Calculated properties

Q: What does DFT (r2SCAN) give for the Sn_Si substitutional defect at the (110) twin boundary in MnP-type NiSi (substitutional at the most compressed Si site, one solute per 0.68 nm²) (remark: not checked against measurements)?
A: The segregation energy from a substitutional site in bulk NiSi (negative if bound) is -0.01 eV.